TiGe2O6 [C2]
functional: SevenNet-l3i5 (machine-learned potential)
average volume per atom: 16.3 Å³ per atom